{"compound": "CaSc₂S₄", "space_group": "Pnma", "system": "native sulfur interstitial, at the defect's most favorable μ limit", "method": "r2SCAN with HSE06 band edges", "remark": "further charges may be stable", "energy of defect formation with the Fermi level at the gap centre [eV]": 1.36}
{"compound": "Sr₃Ge₂B₆O₁₆(001) slab", "space_group": "P1̄", "system": "outermost layer half a layer of O, subsurface GeO, half a layer of O and BO, from the bulk band edges", "method": "HSE06", "CBM depth below vacuum [eV]": 4.70}
{"compound": "Y₂(CO₃)₃", "space_group": "I2₁3", "system": "substitutional nitrogen on the oxygen site, Wyckoff 24c, x = 0.0, y = 0.37, z = 0.27", "method": "r2SCAN with HSE06 band edges", "unpaired-electron count n_unp at a net charge of +3": 0.00, "unpaired-electron count n_unp at a net charge of +2": 1, "unpaired-electron count n_unp at a net charge of +1": 0.00, "unpaired-electron count n_unp at a net charge of 0": 1, "unpaired-electron count n_unp at a net charge of -1": 0.00}
{"compound": "Sr6YGa(BO3)6", "space_group": "R-3", "system": "(3-2-12) surface, ending in O over O and 2 O", "method": "r2SCAN", "filled surface-state position with respect to the VB maximum [eV]": 0.79, "E_CBM − E_SS (lowest unoccupied surface state) [eV]": 0.39, "mean in-plane tensile surface stress [N/m]": 0.6}
{"compound": "HfSe₃(101̄) slab", "space_group": "P2₁/m", "system": "outermost layer Se, subsurface 2 Se", "method": "r2SCAN+rVV10", "outward relaxation of surface Se atoms relative to the slab center [Å]": 0.03}
{"compound": "CdInSbTe", "space_group": "R3m", "system": "missing cadmium atom", "method": "r2SCAN+rVV10 with HSE06 band edges", "remark": "further charges may be stable", "E(-/2-) - E_VBM [eV]": 0.42, "E_CBM - E(-/2-) [eV]": 0.40}
{"compound": "As₅Te₇I(201̄) slab", "space_group": "Cm", "system": "outermost layer Te, subsurface Te and As, from the bulk band edges", "method": "HSE06", "CBM depth below vacuum [eV]": 4.17}
{"compound": "Al2SbAs", "space_group": "I-42d", "system": "(101) surface, ending in half a plane of Sb over Al, from the bulk band edges", "method": "HSE06", "CBM depth below vacuum [eV]": 3.38}
{"compound": "Cu₃AsSeS₃(001) slab", "space_group": "Cm", "system": "outermost layer half a layer of Cu, subsurface 2 S", "method": "r2SCAN", "workfunction [eV]": 4.93}
{"compound": "beta-WSi₂", "system": "substitutional nitrogen on the silicon site, at the defect's most favorable μ limit", "method": "r2SCAN with HSE06 band edges", "charge-state -3 formation energy (E_F at the VB maximum) [eV]": 4.77}
{"compound": "stibnite Sb2S3", "space_group": "Pnma", "system": "S migration by the vacancy mechanism, charge: -2, path: the easiest", "method": "HSE06 on a learned potential's paths", "migration energy [eV]": 0.65}
{"compound": "ordered Ga₀.₅Al₀.₅P", "space_group": "P4̄m2", "system": "substitutional nickel on the gallium site", "method": "r2SCAN with HSE06 band edges", "emission FWHM at 300 K for electron capture in charge state 0 [eV]": 0.30}
{"compound": "Ti5C4N", "space_group": "R-3m", "system": "(0001) surface, ending in half a plane of N over Ti", "method": "r2SCAN", "mean in-plane tensile surface stress [N/m]": -3.3}
{"compound": "BaS₃(010) slab", "space_group": "P2₁2₁2", "system": "outermost layer half a layer of S, subsurface S, from the bulk band edges", "method": "r2SCAN+rVV10", "CBM depth below vacuum [eV]": 4.57}
{"compound": "Bi₂Ge₃O₉", "space_group": "P6₃/m", "system": "substitutional antimony on the germanium site", "method": "DD-RSH-CAM", "E(+/-) - E_VBM [eV]": 3.60, "E_CBM - E(+/-) [eV]": 2.31}
{"compound": "ZnCoPdO₄(101) slab", "space_group": "Imma", "system": "outermost layer Co, subsurface Zn and, on the other side, outermost layer Zn, subsurface 3 O", "method": "r2SCAN", "mean specific surface energy [J/m2]": 1.36, "mean direction-averaged surface stress (tensile positive) [N/m]": -1.2}
{"compound": "Al4CO4", "space_group": "Cmc21", "system": "Mg on Al's site, site 4a at 0 0.06 0", "method": "DD-RSH-CAM", "remark": "further charges may be stable", "E(+/0) - E_VBM [eV]": 0.93, "donor ionization energy (+/0) [eV]": 5.79, "acceptor ionization energy (0/-) [eV]": 3.21, "E_CBM - E(0/-) [eV]": 3.51}
{"compound": "Cu₂Ga₂Te₃S(110) slab", "space_group": "C2", "system": "outermost layer Cu, subsurface Te, from the bulk band edges", "method": "HSE06", "CBM depth below vacuum [eV]": 3.85}
{"compound": "Ag₂SnSe₂S", "space_group": "Cmc2₁", "system": "antisite tin on the silver sublattice", "method": "r2SCAN+rVV10 with HSE06 band edges", "remark": "further charges may be stable", "E(2+/+) - E_VBM [eV]": 0.01, "E_CBM - E(2+/+) [eV]": 0.80, "E(+/0) - E_VBM [eV]": 0.80, "donor ionization energy (+/0) [eV]": 0.01}
{"compound": "Ti8GeSi7", "space_group": "P-1", "system": "(01-1) surface, ending in TiSi over TiGe", "method": "r2SCAN", "workfunction [eV]": 3.88}
{"compound": "CaPt3O6", "space_group": "Cmmm", "system": "S on O's site, site 8p at 0.21 0.37 0, in the growth that favours it most", "method": "r2SCAN with HSE06 band edges", "energy of defect formation with the Fermi level at the gap centre [eV]": 4.73}
{"compound": "CaPdPt2O6", "space_group": "Cmmm", "system": "(131) surface, ending in O over CaPtO2, from the bulk band edges", "method": "r2SCAN", "ionization energy [eV]": 5.36}
{"compound": "V₄CP₂(0001) slab", "space_group": "P6̄2m", "system": "outermost layer V₆P₅, subsurface V₆C₃P and, on the other side, outermost layer V₆C₃P, subsurface V₆P₅", "method": "r2SCAN", "mean specific surface energy [J/m2]": 2.58, "mean direction-averaged surface stress (tensile positive) [N/m]": 0.1}
{"compound": "Sr₂CaMg(100) slab", "space_group": "P4mm", "system": "outermost layer half a layer of SrCa, subsurface SrMg", "method": "r2SCAN", "mean in-plane tensile surface stress [N/m]": 0.2}
{"compound": "BeGeP₂(001) slab", "space_group": "I4̄2d", "system": "outermost layer half a layer of P, subsurface BeGe, from the bulk band edges", "method": "HSE06", "ionization energy [eV]": 5.98}
{"compound": "Ag₂W₂O₇", "space_group": "P1̄", "system": "substitutional nitrogen on the oxygen site, Wyckoff position 2i (0.11, 0.14, 1.0), chemical potentials set by the decomposition products", "method": "r2SCAN with HSE06 band edges", "charge-state +1 formation energy (E_F at the VB maximum) [eV]": 5.62, "charge-state 0 formation energy (E_F at the VB maximum) [eV]": 4.69, "charge-state -1 formation energy (E_F at the VB maximum) [eV]": 5.66}
{"compound": "Ca₂AgBiS₄", "space_group": "Fmm2", "system": "substitutional fluorine on the sulfur site, growth environment most conducive to this defect, lattice site 8c (0, 0.25, 0.47)", "method": "r2SCAN with HSE06 band edges", "energy of defect formation with the Fermi level at the gap centre [eV]": 1.29}
{"compound": "Nd₂NCl₃(110) slab", "space_group": "Pbcn", "system": "outermost layer half a layer of Cl, subsurface Cl", "method": "r2SCAN", "remark": "4f levels left out", "E_CBM − E_SS (lowest unoccupied surface state) [eV]": 0.11, "mean in-plane tensile surface stress [N/m]": 0.3}
{"compound": "CuSnSbS4", "space_group": "Imma", "system": "(011) surface, ending in half a plane of Sn over Cu", "method": "r2SCAN", "γ_surf [J/m2]": 0.19}
{"compound": "Sr2Ca2P2O", "space_group": "I4/mmm", "system": "(101) surface, ending in half a plane of CaO over Sr, from the bulk band edges", "method": "HSE06", "CBM depth below vacuum [eV]": 0.95}
{"compound": "Bi2O3", "space_group": "P-421c", "system": "interstitial H, in the growth that favours it most", "method": "r2SCAN with HSE06 band edges", "charge-state +1 formation energy (E_F at the VB maximum) [eV]": -1.79, "charge-state 0 formation energy (E_F at the VB maximum) [eV]": 0.88, "charge-state -1 formation energy (E_F at the VB maximum) [eV]": 4.02}
{"compound": "YTi₀.₈₇₅V₀.₁₂₅O₃", "space_group": "Pnma", "system": "configurationally random alloy", "method": "r2SCAN+U", "mean abs. μ_spin in Ti spheres [μ_B]": 0.63, "mean abs. μ_spin in V spheres [μ_B]": 1.84}